Calculated properties

HISS gives TiAl₃ (titanium trialuminide) (I4/mmm) (constrained to the CrAl₃ lattice) a theoretical VBM–CBM gap of 0.00 eV. Experimentally, unstrained TiAl3 (phase not stated) has a band gap of 0 eV (metallic, no gap).

HSE06 gives Mg₃HgO₄ (P3m1) a theoretical direct band gap of 1.452 eV.